First-principles data

[r2SCAN+rVV10] Mo2SeTe3 (space group Pmn2_1, orthorhombic), two-dimensional crystal, 2 layers (remark: doubtful): ionization potential (IP) = 4.72 eV
[PBE] Ge4SSnTe4 (11-20) (space group R3m, rhombohedral), 6.3 Å film: ionization potential (IP) = 4.92 eV
[r2SCAN+D3(BJ)] MoSeTe (space group Pmn21), sheet, 4 layers (remark: doubtful): ionization potential (IP) = 5.04 eV
[PBE+D3(BJ)] RbCl (rubidium chloride) (space group Pm-3m, cubic), (110) surface, 8.2 Å film: ionization potential (IP) = 5.44 eV